DFT results

| Compound | System | Functional | Remark | Quadrupole coupling C_Q of ¹⁷O [MHz] |
|---|---|---|---|---|
| a-InGaZnO4 (cooling rate 3 K/ps) | O atom (bonded to 2 In, 1 Ga and 1 Zn; 2.95 Å from the defect) at an O vacancy holding one H (charge -1; as H on metal; the missing O was bonded to 3 In; nearest metals In at 1.6 Å, In at 2.1 Å, In at 2.2 Å, Ga at 2.9 Å and Ga at 3.5 Å) | HSE06 on r2SCAN geometries | such values missed their lab check; a learned potential made the glass; metals trap two of the electrons, and in HSE06 such forms are almost never as stable as charge +1 | -2.13 |